Q: What does DFT-HSE06 give for an interstitial W atom in GaN (charge +3, spin 1/2, about Cs symmetry, nucleus: Ga with 4 N at 1.88 to 2.10 Å and 1 Ga at 2.49 Å, 3.75 Å from the atom with the most spin, mean of 2 alike)?
A: The ⁶⁹Ga quadrupole coupling constant is -47.4 MHz, the η_EFG is 0.79, the spin-up minus spin-down electron count in the atom's Voronoi cell is 0.004 electrons, the l = 0 projected spin population in the atom's PAW sphere is 0.001 electrons and the p-projected spin magnetization within the atom's PAW sphere is 0.002 electrons.

Q: What does rev-vdW-DF2 give for solid Zn2(C6H12NS2)4 (C6H12NS2 has SMILES CCN(C(=S)[S-])C(C)C) (molecular crystal, SG P21/c, 2 f.u./primitive cell)?
A: The mean Zn–S bond distance is 2.460 Å, the shortest intermolecular S···H distance is 2.72 Å, the shortest intermolecular C···H distance is 2.80 Å, the shortest intermolecular S···C distance is 3.62 Å and the shortest intermolecular Zn···C distance is 3.96 Å.

Task: estimate the LAK ΔSCF on r²SCAN geometries result for an In atom (with a share of the trapped electrons; neighbours O at 2.11, 2.12 and 2.18 Å; nearest metal In at 2.67 Å; 2.66 Å from the defect) at interstitial H (charge -1; as a hydroxyl; nearest metals Ga at 2.6 Å, In at 2.7 Å, In at 2.7 Å, In at 2.9 Å and Zn at 3.0 Å) in low-density non-crystalline InGaZnO4 (mass density 5.24 g/cm³) (remark: not checked against measurements; a learned potential made the glass; metals trap two of the electrons, and in HSE06 such forms are almost never as stable as charge +1; includes a lasting rearrangement of the glass; without the cell's charged background, about 0.2 eV higher per unit of positive charge).
Answer: ΔBE(In 3d) relative to the In mean in the defect-free film -0.12 eV

Q: What does transition-state theory with Eckart tunneling on ωB97M-V//ωB97X-D3(BJ) give for the gas-phase oxygen transfer Ru(tmm)(CO)2 + N2O → RuO(tmm)(CO)2 + N2 (tmm: trimethylenemethane) (remark: this method missed its lab check on rates; needs a change of spin, so may be far slower)?
A: The log10 k (k in cm³ molecule⁻¹ s⁻¹, 100 °C, singlet path, high-pressure limit) is -29.2, the log10 k (k in cm³ molecule⁻¹ s⁻¹, 200 °C, singlet path, high-pressure limit) is -25.7, the log10 k (k in cm³ molecule⁻¹ s⁻¹, 300 °C, singlet path, high-pressure limit) is -23.4 and the log10 k (k in cm³ molecule⁻¹ s⁻¹, 400 °C, singlet path, high-pressure limit) is -21.8.

Task: estimate the r²SCAN+rVV10//rev-vdW-DF2 result for Hf3P in P4_2/n (remark: not checked against measurements).
Answer: Δ_fH at T = 298 K, harmonic, referenced to Hf(s) + black P -0.883 eV/atom

Q: What does r²SCAN with HSE06 band edges give for an interstitial Ta atom in rutile TiO2 in P4_2/mnm (using elemental reference phases for the atomic chemical potentials) (remark: a lower state may be missing; an unsure finite-size correction; the guest may have taken a host atom's site; not checked against measurements)?
A: The E_form (E_F at midgap) is -6.74 eV and the q minimizing the formation energy E_f(q) at E_F = E_g/2 above the VBM is 5 e.

Q: What does DFT-r2SCAN give for an isolated 0.62 nm thick (111) slab of Cu in Fm-3m (thickness: 3 atomic layers, adsorbate: O (ordered, top side only), coverage: 9 atoms/nm²) (remark: magnetic here, unlike the bulk, perhaps spuriously)?
A: The vertical distance of oxygen above the slab's uppermost atom is 1.02 Å and the shortest O–Cu adsorbate–substrate distance is 1.85 Å.

Q: What does BEEF-vdW on rescaled rev-vdW-DF2 geometries give for the Si-terminated C54 TiSi2(111) slab with Hf substituted at one Si site 4.4 Å below the surface (axes chosen so that a < b < c) (remark: the same calculation in rev-vdW-DF2 missed its lab check on pure metals; the clean surface is partly reconstructed)?
A: The formation energy of substitutional Hf on the Si site (referenced to the elemental solids) is 1.25 eV.

Task: estimate the dielectric-dependent range-separated hybrid r²SCAN result for tin–nitrogen-vacancy complex, with tin on the boron sublattice, in a free-standing hexagonal BN monolayer (remark: such values missed their lab check).
Answer: charge-state transition level (0/+) referenced to the VBM 1.64 eV, absolute (+1/0) transition level (vacuum level = 0) -6.21 eV, charge-state transition level (−/0) referenced to the VBM 5.88 eV and absolute (0/-1) transition level (vacuum level = 0) -1.97 eV

Q: What does DFT-HSE06 give for a Co atom occupying a Mg lattice site in MgO (minimum-energy configuration at every charge state) (remark: the spin is unsure; not checked against measurements)?
A: The relaxation volume for q = +1, E_F at the VBM is -3.7 Å^3, the relaxation volume in charge state +1 with the Fermi level at the conduction band minimum is 6.6 Å^3, the dΔE_f/dε for (001) in-plane biaxial strain (positive in tension), q = +1, ε_F = 0 at the VBM is 53 meV/% and the first derivative of the defect formation energy with respect to tensile strain, [110] uniaxial stress, q = +1, Fermi level pinned at the top of the valence band is 25 meV/%.

Q: What does rev-vdW-DF2 give for CH3C(C)CCH2 adsorbed on Ru/Si-terminated CsCl-type RuSi(110)?
A: The shortest interfacial C–Si bond, adsorbate C to surface Si is 1.84 Å, the shortest interfacial C–Ru bond, adsorbate C to surface Ru is 2.11 Å and the length of the longest C-C bond within the adsorbed species is 1.51 Å.

Task: estimate the DFT-r2SCAN result for Be interstitial migration in Ge (path: the lowest for long-range travel, charge +2) (remark: this method missed its lab check).
Answer: diffusion barrier at -1.5% volume change under isotropic (hydrostatic) strain 0.113 eV, diffusion barrier at +1.5% volume change under isotropic (hydrostatic) strain 0.153 eV, migration energy at -2% biaxial strain in the (001) plane for the most favorable orientation 0.093 eV, migration energy at +2% biaxial strain in the (001) plane for the most favorable orientation 0.159 eV, migration energy at -1% strain under uniaxial stress along [110], most favorable orientation 0.135 eV and migration energy at +1% strain under uniaxial stress along [110], most favorable orientation 0.152 eV

Q: What does r²SCAN+rVV10//rev-vdW-DF2 give for IrF4* dissociation to IrF3* + F* at the (111) surface of iridium (remark: this method puts whole depositions too far uphill)?
A: The reaction energy E_rxn, non-interacting separate adsorbates is -0.58 eV.

Q: What does r²SCAN+rVV10 give for an MFM capacitor of tetragonal (P4mm) PbTiO3 (001) with its Ru-terminated RuAl(001) top and bottom electrodes shorted (TiO2-terminated film of 17 cation planes, RuAl electrodes (CsCl structure) coherently strained to the film, sharp interfaces, monodomain) (remark: not checked against measurements; the electrode is strained by up to 8.0%; carriers spilled into the film in r2SCAN+rVV10, so barriers and fields reflect a pinned band edge, not the interface)?
A: The out-of-plane polarisation P_⊥ (film-centre structure, zero field) is 78.1 μC/cm² and the D at the film center is 76.4 μC/cm².

Q: What does DD-PBE0 give for fluorine interstitial (F_i) in a-In-Ga-Zn-O with In:Ga:Zn = 3:1:1 (fluoride site in the -1 state, F bound to 2 In (2.15, 2.27 Å), E_F at the CB edge, ref. ½F2) (remark: a learned potential made the glass; not checked against measurements; one site in one model)?
A: The formation energy at charge -1 is -3.49 eV.

Task: estimate the r²SCAN+rVV10 result for the reaction benzotriazole → C6H4N3* + H* (by N-H scission, opening one of the surface's Si-O bonds) on methyl-terminated amorphous SiO2 with residual OH (2.8 Si-CH3 and 1.4 OH per nm²), a model of SiOCH (surface cell area 1.45 nm²) (remark: one patch of a glass that a learned potential made; the slab may have a lower form).
Answer: net Bader charge of the reacting Si atom at the TS 3.34 e, net Bader charge of the reacting O atom at the TS -1.55 e and net Bader charge of the reacting H atom at the TS 0.60 e

Q: What does harmonic transition-state theory on RPBE//rev-vdW-DF2 give for the elementary step MoOBr4* → MoOBr3* + Br* on β-Mo2N(001) (Mo/N termination)?
A: The log10 k_fwd (s⁻¹) at 200 °C is 12.4, the log10 k_fwd (s⁻¹) at 300 °C is 12.4, the log10 k_fwd (s⁻¹) at 400 °C is 12.4, the log10 of the reverse rate constant in s⁻¹ at 300 °C, per site at unit coverages is 4.2 and the log10 of the reaction probability per gas-surface collision at 300 °C is 0.0.

Task: estimate the DFT-HSE06 result for O on Te's site beside a vacancy of Te across the layer in free-standing monolayer 2H-MoTe2 (remark: such values missed their lab check).
Answer: charge-state transition level (−/0) referenced to the VBM 1.18 eV, charge-state transition level (−/0) under the CBM 0.39 eV and absolute (0/-1) transition level (vacuum level = 0) -4.03 eV

Task: estimate the DFT-r2SCAN result for a vacancy–vacancy defect pair (v_Si–v_N) in beta-Si3N4 (N sublattice position coordinated by 3 Si atoms, mean separation 1.74 Å, total spin magnetization 0 μB (charge state -1), 1 μB (charge state -2), metastable state of the -2 defect) (remark: one charge is never the lowest (negative U)).
Answer: ΔQ in the one-dimensional configuration coordinate diagram (-1/-2) 4.34 amu^½ Å and maximum displacement of any atom between the q = -1 and q = -2 geometries 0.97 Å

Task: estimate the PBE0-D3(BJ)//ωB97X-D3(BJ) result for MoO2I2 + Si2H6 → Mo(SiH3O)2I2 (addition, gas phase) (remark: not checked against measurements).
Answer: ΔH_rxn at 298 K -171.8 kJ mol⁻¹

Q: What does rev-vdW-DF2 give for substitutional Ge at the Mo site 3.1 Å below the Si-terminated (112) surface of tetragonal MoSi2?
A: The vertical position of Ge above the clean surface's outermost atoms is -2.44 Å, the Δr(Ge) relative to the lattice site is 0.64 Å, the nearest-neighbor Ge–Si distance is 2.60 Å, the nearest-neighbor Ge–Mo distance is 2.79 Å, the net charge on germanium (Bader partitioning) is -0.02 e and the Δr_max (host atoms) is 1.03 Å.

Task: estimate the LAK on r²SCAN geometries result for a Zn atom (bonded to 3 O and 1 H; to 4 O without the defect; 1.71 Å from the defect) at an O vacancy holding one H (charge +1; as H on metal; the missing O was bonded to 1 Ga and 3 Zn; nearest metals Zn at 1.7 Å, Zn at 1.9 Å, Zn at 2.1 Å, Ga at 2.7 Å and In at 3.5 Å) in amorphous In-Ga-Zn oxide (In:Ga:Zn = 1:2:1) (remark: such values missed their lab check; a learned potential made the glass).
Answer: ⁶⁷Zn quadrupole coupling C_Q (eQV_zz/h) 24.2 MHz

Task: estimate the rev-vdW-DF2 result for solid Ga(dmap)2(Me) (molecular crystal, SG P-1, 2 f.u./primitive cell) (remark: this method missed its lab check on differences between like compounds; probably too high, as the crystal has no thermal expansion or disorder).
Answer: entropy of sublimation at 298 K and 1 bar 225 J/(mol K)

Task: estimate the optB88-vdW//r²SCAN+rVV10 result for the reaction O-[C4H12NSi]* + AlMe3 → O-AlMe2* + [C4H12NSi]Me (AlMe3 = trimethylaluminium) at a full inhibitor layer of bis(dimethylamino)dimethylsilane (bound by SiMe2(NMe2)2 + H* → SiC4H12N* + C2H7N; 1.8 per nm²) on a-Al2O3 slab with 7.2 surface OH per nm² (surface cell area 1.11 nm²) (remark: not checked against measurements; from a constrained structure, not a true saddle; one patch of a glass that a learned potential made; the slab has a lower form).
Answer: saddle-point energy relative to the isolated reactants 0.30 eV and activation barrier relative to the adsorbed state 2.00 eV

Q: What does PBEsol ΔSCF on HSE06 geometries give for a Si atom (bonded to 1 H at 1.49 Å, 1 O at 1.63 Å and 2 Si at 2.29 to 2.31 Å; bonded to the added H; 2.3 Å into the Si from the interface) at an O vacancy with added H (charge -1; 1.1 Å into the Si from the interface) in a stack of SiO2/Si(001) (model 2) (remark: atoms' shifts narrowly missed their lab check; one small model of the interface; the passivant doesn't stay bonded at the defect; the frozen core made Si's shifts 12% too large in test molecules)?
A: The ΔBE(Si 2p) vs. the interior mean of defect-free Si is 0.19 eV, the initial-state part of ΔE_B(Si 2p) w.r.t. the mean E_B of interior sites in the Si with the defect absent is -0.35 eV and the final-state relaxation part of the Si 2p chemical shift vs. the average line inside defect-free silicon is 0.54 eV.

Q: What does HISS give for an O vacancy near the interface of amorphous Al2O3 on amorphous In3GaZn2O8 (5.1 Å into the amorphous Al2O3 from interface 2, total charge 0, reaction: the O vacancy + H2 → 2 H on its cations) (remark: one path at one site in one model; not checked against measurements)?
A: The activation barrier in the forward direction is 1.01 eV, the barrier height for the reverse reaction is 1.85 eV and the energy difference between final and initial states, E_f − E_i is -0.84 eV.

Task: estimate the r²SCAN ΔSCF on r²SCAN+rVV10 geometries result for an O atom (bonded to C, and to Ti of the surface; O-C 1.17 Å, O-surface Ti 2.46 Å; one of 3 alike) of intact adsorbed Mo(CO)6 on bare TiN (100) substrate (0.86 nm⁻² coverage) (remark: its lab check passed, but had no case like this).
Answer: O 1s BE (vs. E_F, one-point calibration to experiment) 533.41 eV

Task: estimate the PBE0-D3(BJ) result for gaseous Mg(acac)2 (acac: acetylacetonato).
Answer: permanent dipole moment 0.00 D, energy of the highest-lying occupied molecular orbital -6.64 eV, calculated frontier orbital energy gap 5.39 eV, zero-point vibrational energy (ZPVE) 594.4 kJ mol⁻¹, standard molar entropy at 298 K 547 J/(mol K) and ω of the strongest IR band (harmonic) 1651 cm^-1

Q: What does ωB97M-V//ωB97X-D3(BJ) give for the gas-phase dissociative electron attachment e⁻ + ZrCpBr → ZrCp⁻ + Br (remark: not checked against measurements; spin-contaminated)?
A: The thermochemical reaction threshold ΔE(0 K) is 4.28 eV.

Task: estimate the scalar-relativistic CCSD(T) result for an isolated pair of neutral H and Br atoms (lowest electronic state found, relative to the separate atoms) (remark: not checked against measurements).
Answer: interatomic potential energy U(r) at r = 0.25 Å 447.4 eV, interatomic potential energy U(r) at r = 0.3 Å 294.9 eV, interatomic potential energy U(r) at r = 0.35 Å 205.4 eV, interatomic potential energy U(r) at r = 0.4 Å 149.0 eV, interatomic potential energy U(r) at r = 0.45 Å 110.9 eV and interatomic potential energy U(r) at r = 0.5 Å 83.62 eV

Task: estimate the DFT-r2SCAN result for Zn-doped polar orthorhombic Hf0.5Zr0.5O2 (Pca2₁) with Zn on 3.12% of cation sites and charge-compensating vacancies on 1.56% of O sites (zero stress, single Zr16Hf15ZnO63 SQS, single domain, axis 1 ∥ long axis, axis 3 ∥ P (fluorite reference)) (remark: not checked against measurements).
Answer: elastic tensor component C44 83 GPa, elastic tensor component C55 79 GPa and elastic tensor component C66 116 GPa

Q: What does PBE0-D3(BJ) give for the gas-phase reaction Ni(thd)2 → Ni(thd) + thd (thd: 2,2,6,6-tetramethyl-3,5-heptanedionato) (remark: a ground state's spin is unsure)?
A: The r(Ni-O), leaving ligand, reactant geometry is 1.852 Å, the total Mayer-Wiberg bond order to the leaving ligand is 0.74, the total Bader charge of the departing ligand in the reactant complex is -0.59 e and the electronic dissociation energy to frozen fragments is 457 kJ mol⁻¹.